clean Si(001)-2×1, reaction SiH2Cl2(g) → SiH2Cl* + Cl* (dissociative adsorption; the two halves go to the two atoms of one dimer) at whichever two nearby dimer atoms give the lowest path (bare Si and bare Si), 2.36 nm² cell | transition-state theory on rev-vdW-DF2//r²SCAN+rVV10 (remark: r2SCAN+rVV10 missed its lab check on barriers) | log10(k/s⁻¹) from the adsorbed state at 800 °C 11.5 | log10(k/s⁻¹) from the adsorbed state at 1000 °C 11.6
amorphous SiO2 surface with an OH density of 4.1 nm⁻², reaction O-H* + (O)2Si(OEt)2* → (O)3Si(OEt)* + EtOH (later ligand exchange; following O-H* + Si(OEt)4 → O-Si(OEt)3* + EtOH and then O-H* + O-Si(OEt)3* → (O)2Si(OEt)2* + EtOH; the grafted Si is bonded to two O of the surface), surface supercell of 1.45 nm² | transition-state theory on r²SCAN+rVV10 (remark: this method missed its lab check on barriers; may be largely strain; one patch of a glass that a learned potential made) | log10(k/s⁻¹) at 100 °C -11.5 | log10(k/s⁻¹) at 200 °C -6.4 | log10(k/s⁻¹) at 300 °C -3.1 | log10(k/s⁻¹) at 400 °C -0.8
Si0.5Ge0.5(100)-(2×1) with its dimer atoms each bearing one H, etch step (*Si)GeF3 + HF(g) + H2O(g) → *SiH + GeF4(g) + H2O(g) (HF breaking the last Ge-Si back bond, with H2O as the proton's relay; once the site has reacted with 2 HF), initial Ge site coordination: 3 F at 1.72/1.74/1.74 Å + 1 Si at 2.39 Å, A_cell = 1.22 nm² | transition-state theory on ωB97M-V//r²SCAN+rVV10 (remark: r2SCAN+rVV10 missed its lab check on barriers; one random arrangement of the alloy) | log10(k/s⁻¹) from the adsorbed state at 25 °C -26.8 | log10(k/s⁻¹) from the adsorbed state at 250 °C -10.5 | log10(k/s⁻¹) from the adsorbed state at 600 °C -1.8